Computed values

According to GGA-PBE, Pt₈Ge₃Si₅ (#6) (ε_biax = +1% in the (001) plane) has a unit-cell edge length a of 5.770 angstrom, a length of lattice vector b of 3.699 angstrom, a unit-cell edge length c of 12.04 angstrom, a ρ of 12.40 g/cm³, a mean nearest-neighbour distance of 2.453 angstrom and a smallest first-neighbour distance of silicon of 2.413 angstrom. At the GGA-PBEsol level, CdNiO₂ (#156) shows an E_f of -0.69 eV/atom. At the GGA-PBE level, MnFe₂ (#12) shows a density of states N(E) averaged over approximately E_F ± 0.4 eV of 1.117 states/eV per atom and a largest local spin magnetic moment μ_spin of 1.595 μ_B. According to r²SCAN, HfTiMo₂Si₈ (#6) (ε_biax = +0.8% in the (100) plane) has a unit-cell edge length a of 7.038 angstrom, a length of lattice vector b of 3.557 angstrom, a unit-cell edge length c of 7.340 angstrom, a ρ of 5.987 g/cm³, a mean nearest-neighbour distance of 2.496 angstrom and a smallest first-neighbour distance of titanium of 2.581 angstrom. According to PBE+D4, hexagonal Ag₂O has a Fermi-level density of states of 0.674 states/eV per atom and a mean Fermi velocity ⟨v_F⟩ of 3.665 10⁵ m/s. At the rev-vdW-DF2 level, CdP₂SnS₆ (#148) (R3̄ chemical order, 0% hetero-pairs) shows a total-energy difference E − E(ordered R3) of 6.053 meV/atom. At the HSE03 level, LaYCr₂O₆ (#146) (ε_[0001] = +2%, uniaxial) shows a calculated smallest direct gap of 4.167 eV and a largest local spin magnetic moment μ_spin of 2.808 μ_B. At the r²SCAN level, BaCdAsF (P4/nmm) (+3% uniaxial strain along [001], other dimensions held) shows a harmonic mean of the directional hole effective masses of 0.420 m0, an energy relative to the unstrained structure of 5.272 meV/atom and a uniaxial normal stress (compression negative) of 1.915 GPa. At the LDA level, WMoSSe3 (P3m1) (remark: doubtful: it includes the strain energy of another functional's geometry) shows an E_f of -0.76 eV/atom. At the PET-OMat-S (machine-learned potential) level, Cd₅S₂Se₂Te (#119) (-4.5% axial strain along [001] at fixed cross-section) (remark: without LO-TO splitting) shows a highest-frequency Γ mode without LO–TO splitting of 267 cm-1. According to GGA-PBE, NiZn (#166) (CuPt-type input structure) has an E_f of -0.14 eV/atom. At the RPBE level, TiNbN₂ (#123) shows an E_f of -1.38 eV/atom. At the r²SCAN level, BeZnS₂ (#187) shows a calculated electronic band gap of 2.68 eV. At the PBE0@PBE level, an atomically thin sheet of BN shows a calculated smallest direct gap of 6.863 eV. According to GGA-PBE, LaYO₃ (#156) (under biaxial strain of +2.4% in the (0001) plane, other dimensions fixed) has a calculated smallest direct gap of 4.251 eV. According to BLYP, CaMnO₂ (#12) has a calculated electronic band gap of 1.27 eV.